Simulation summary

Task: estimate the HSE06+TS (on r2SCAN+rVV10's structures) result for Na2Mg(SO3)2·2H2O [P-1] (scheme: MBD-FI, parts: layers) (remark: unreliable with an alkali metal).
Answer: E_exf (HSE06+TS) 47.3 meV Å⁻²

Q: What does HSE06+TS (on r2SCAN+rVV10's structures) give for ZnSb2F8 [C2/m] (scheme: MBD-FI, parts: layers)?
A: The E_exf (HSE06+TS) is 18.5 meV Å⁻².

Task: estimate the HSE06+TS (on r2SCAN+rVV10's structures) result for Cd(OH)Cl [P6_3mc] (scheme: MBD-FI, parts: layers).
Answer: E_exf (HSE06+TS) 45.8 meV Å⁻²

Q: What does HSE06+TS (on r2SCAN+rVV10's structures) give for CrSiSe3 [R-3] (scheme: MBD-FI, parts: layers)?
A: The E_exf (HSE06+TS) is 21.8 meV Å⁻².

Task: estimate the HSE06+TS (on r2SCAN+D4's structures) result for TaTe3 [Cmcm] (scheme: MBD-FI, parts: layers).
Answer: E_exf (HSE06+TS) 32.33 meV Å⁻²

Task: estimate the HSE06+TS (on r2SCAN+rVV10's structures) result for SnO [Pmn21] (scheme: MBD-FI, parts: layers).
Answer: E_exf (HSE06+TS) 26.1 meV Å⁻²

Task: estimate the HSE06+TS result for CdI2-type TiTe2 (scheme: MBD-FI, parts: layers).
Answer: E_exf (HSE06+TS) 31.0 meV Å⁻²

Q: What does HSE06+TS (on r2SCAN+D4's structures) give for moncheite (PtTe2) (scheme: MBD-FI, parts: layers)?
A: The E_exf (HSE06+TS) is 31.4 meV Å⁻².